First-principles data

formula & symmetry & functional & result \\
\hline
MgHg4S5 & R3m & DFT (r2SCAN) & formation energy -0.5 eV per atom \\
InPt2Y2 & No. 71 & SCAN+rVV10 & volume 21 Å³ per atom \\
ordered Hg0.25Zn0.75Se & No. 38 & DFT (r2SCAN) & lowest optical phonon at the zone centre (negative if imaginary) 23.15 cm⁻¹; mean lattice thermal conductivity at 300 K 2.719 W/(m K); mean lattice thermal conductivity at 300 K with a single isotope of each element 2.785 W/(m K) \\
K2RbFrOCl2 & No. 107 & PET-MAD-S 1.6 (machine-learned potential) & volume 33 Å³ per atom \\